First-principles data

* Hf2Zr2NbS10 (hafnium zirconium niobium sulfide) in P3m1, neutral hafnium vacancy (site 2 of 2), supercell size: 45 atoms: r²SCAN+D3(BJ) (remark: doubtful: the cells may differ in a second way, such as a distortion that only some of them made, so their differences needn't come from the stated change) density of states within about 0.4 eV of the Fermi level 0.113 states/eV per atom
* NiAs-type scandium monotelluride: WC density of states within about 0.4 eV of the Fermi level 0.791 states/eV per atom
* Ba2Au5Ag5 in Pmmm, Ca substituting for Ba (next to 12 Ag and 6 Au), 1 in 4: HSE density of states within about 0.4 eV of the Fermi level 0.324 states/eV per atom
* MoS3TeV in P-6m2, neutral sulfur-on-tellurium antisite, supercell size: 36 atoms: rVV10 density of states within about 0.4 eV of the Fermi level 0.377 states/eV per atom, spin polarisation near the Fermi level -29.83 %, net spin moment of the cell 4.695 μB, largest spin moment on one atom 0.753 μB
* ZrNi8Zn3 intermetallic in P3m1, neutral zirconium-on-nickel antisite (site 2 of 4), supercell size: 36 atoms: TASK density of states within about 0.4 eV of the Fermi level 0.787 states/eV per atom
* VSiTe in P4/nmm, Se substituting for Te, 1 in 8: optPBE-vdW density of states within about 0.4 eV of the Fermi level 0.628 states/eV per atom
* CHfN3Ti3 in Pm-3m: r²SCAN+SOC density of states within about 0.4 eV of the Fermi level 0.372 states/eV per atom
* Mo3NbSe4Te4 in P3m1: optPBE-vdW density of states within about 0.4 eV of the Fermi level 0.361 states/eV per atom